chlorinated m-HfO₂(1̄11) with 9.2 Cl/nm², reaction Hf(PEt3)* + PEt3(g) → Hf(PEt3)2* at a top Hf atom (originally bonded to 4 O and 3 Cl), 1.31 nm² cell; RPBE//r2SCAN+rVV10 (remark: not checked against measurements; a state may be metastable; crowded by its periodic images; includes the strain of a crowded layer; may include a rearrangement of the surface); energy change on ligand uptake: -0.10 eV
polar Pca2₁ phase of Hf₀.₅Zr₀.₅O₂ with 6.25 cat.% Gd and compensating vacancies on 1.56% of O sites, (111) film at -2% biaxial strain, one quasi-random Hf15Zr15Gd2O63 cell, single domain, axis 1 the long one and 3 along the polarization as counted from fluorite; r2SCAN+rVV10; clamped-ion contribution to the piezoelectric constant e33: 0.61 C/m²; e33 − e33^(0), with e33^(0) the clamped-ion term: -2.53 C/m²; frozen-ion elastic constant C33: 451 GPa
hafnium monosilicide (Pnma, no. 62), complex of one Hf atom on an Si site and one Si vacancy; RPBE (remark: the same calculation in r2SCAN missed its lab check on diffusion in compounds); effective defect formation energy in the stoichiometric compound at 300 °C: 5.64 eV
one silver atom on an unsupported, defect-free monolayer of 1H-WS₂; rev-vdW-DF2 on r2SCAN+rVV10 geometries (remark: the same calculation in r2SCAN+rVV10 missed its lab check); adsorption energy at the most stable site, relative to the isolated atom (positive = bound): 0.58 eV; transition-state energy relative to the isolated atom, for passage through the sheet: 6.83 eV
alpha-quartz SiO2 (P3221), C on Si's site next to interstitial O, charge +1, C1 symmetry, local vibrational mode: the 2nd highest of 2; RPBE at r2SCAN's lattice (remark: its lab check passed, but had no case like this); harmonic frequency: 1438 1/cm
dissociation of adsorbed Al(CH₃CH(CH₂)CH₃)2(Cp) into adsorbed Al(CH₃CH(CH₂)CH₃)2 and adsorbed Cp on Al/Rh-terminated RhAl(110); RPBE//rev-vdW-DF2 (remark: this method puts whole depositions too far uphill); ΔE_r (each adsorbed species calculated separately): -0.43 eV
aqueous cleavage of the Al-N bond of [Al(OH)3-NH2]⁻ (a cluster model of AlN in an alkali) by water, 3 further explicit waters, in pure water, hydrolysis; ωB97M-V/SMD//B3LYP-D4 (remark: this method missed its lab check; includes the metal's uptake of water; the metal may hold too few waters); relative Gibbs energy of the pre-reactive complex (25 °C, separated reactants as zero): -51.0 kJ mol⁻¹; activation free energy ΔG‡ for breaking the Al-N bond at 25 °C (referenced to infinitely separated reactants): -45.1 kJ mol⁻¹; Gibbs free energy change from the separated reactants to the product complex at 25 °C: -64.8 kJ mol⁻¹
amorphous phase of In-Ga-Zn-O with 1:2:1 cation stoichiometry, Ga atom (neighbours O at 1.79, 1.85, 1.87 and 1.94 Å; nearest metal Zn at 3.06 Å), defect-free, quenched sample 4; LAK ΔSCF on r2SCAN geometries (remark: not checked against measurements; a learned potential made the glass); XPS chemical shift ΔE_b of the Ga 2p level relative to its mean in the defect-free film: -0.03 eV